Computed values

| formula | space group | case | method | remark | result |
|---|---|---|---|---|---|
| ScAl4BN6 | P3m1 | - | PBE | - | effective mass of electrons 1.37 m_e |
| MgPbS2 | R3m | - | PBE | doubtful: the cell is unstable against strain in DFT | elastic modulus C11 50.07 GPa; elastic modulus C12 33.38 GPa; elastic modulus C13 27.49 GPa; elastic modulus C33 63.86 GPa; elastic modulus C44 -14.01 GPa |
| In2TeSe | R3m | - | r²SCAN+rVV10 | - | ΔE_f -0.53 eV/atom |
| RbBiO3 | Pm-3m | -2.4% uniaxial strain along [110] | PBE | - | density of states within about 0.2 eV of the Fermi energy 0.396 states/eV per atom |